Simulation summary

r2SCAN run on cubic Al1 S4 Se4 Ti4 (F-43m) finished: band centre from the valence band top (filled shells, S 3p) = -3.60 eV
r2SCAN+rVV10 run on monoclinic S1 Se1 (C2) finished: hole mass (along b) = 0.57 m_e, hole mass (at 35° from c) = 1.1 m_e, hole mass (at 35° from the normal to the bc plane) = 1.7 m_e
r2SCAN shifted to the HSE06 gap run on trigonal In4 O9 Sc2 (P-3c1) finished: refractive index at long wavelengths = 2.00, electronic permittivity = 3.98, refractive index at 589 nm = 2.04, birefringence at long wavelengths = 0.053, birefringence at 589 nm = 0.057, Abbe number = 32
r2SCAN run on orthorhombic Co1 Ru1 Y1 (Imma) finished: interband ε2 (3 eV) = 17, interband ε2 (5 eV) = 7.7
r2SCAN run on orthorhombic Ca1 Pb1 Pd1 (Pnma) finished: interband ε2 (0.5 eV) = 67, interband ε2 (0.75 eV) = 44, interband ε2 (1 eV) = 24, interband ε2 (1.25 eV) = 23, interband ε2 (1.5 eV) = 18, interband ε2 (2 eV) = 11
r2SCAN+rVV10 run on orthorhombic As2 I2 Rb5 (Cmce) finished: nearest neighbours (As–As) = 2.42 Å, nearest neighbours (Rb–As) = 3.51 Å, nearest neighbours (Rb–I) = 3.59 Å
r2SCAN run on orthorhombic Rh1 Sb1 Y1 (Pnma) finished: shear modulus = 45.6 GPa, Young's modulus = 121 GPa, Poisson ratio = 0.33, density = 8.19 g/cm³, hydrostatic bulk modulus = 118 GPa, universal anisotropy index = 0.40
r2SCAN run on CaLa4Mg5 (P4/mmm) finished: mean Bader charge (Ca) = 1.20 e, mean Bader charge (La) = 0.64 e, mean Bader charge (Mg) = -0.75 e
r2SCAN+rVV10 run on monoclinic Au1 Ge1 Te1 (P2_1/c) finished: permittivity at 633 nm (ε1) = 7.0, permittivity at 633 nm (ε2) = 18
r2SCAN run on Mn3Co4Al (I4/mmm) finished: states at the Fermi level = 0.52 per eV per atom
r2SCAN+rVV10 run on triclinic C24H12B2N4S4 (P-1) finished: formation energy = 0.12 eV/atom
r2SCAN run on cubic Al1 Mn2 W1 (Fm-3m) finished: plasma frequency = 3.32 eV, rms Fermi velocity = 3.96 ×10⁵ m/s, resistivity times mean free path = 18.6 ×10⁻¹⁶ Ω m², spin polarisation of current = 43 %